First-principles data

## RbKMgH4 (No. 107), (100) surface, 4.1 Å slab
HSE06 results
ionization potential: 4.17 eV

## Ba2PN3 (P-1), (001) surface, 18.8 Å film
HSE06 results
ionization potential: 3.71 eV